Calculations on neutral V_{C} in GeSi4C [P3m1, No. 156] (vs. pure elements, 24 atoms/cell) with DFT-LDA (remark: doubtful: it includes the strain energy of another functional's geometry) yield a formation energy E_f of -1.08 eV.
With r2SCAN meta-GGA, we obtain for the (010) surface of K2Au2GeSe4 [Fddd] (10.5 Å film) (remark: doubtful: it includes the strain energy of another functional's geometry) a γ_surf of 0.21 J/m^2.
Calculations on the (100) surface plane of ordered Sc0.8In0.2N [C2/m, No. 12] (slab thickness = 18.4 Å) with DFT-LDA yield a vacuum work function of 3.27 eV.
Calculations on Fe3Co2Ni [P4/mmm, No. 123] with MEAM (force field) yield an elastic stiffness c44 of 140.0 GPa and a ν_VRH of 0.353.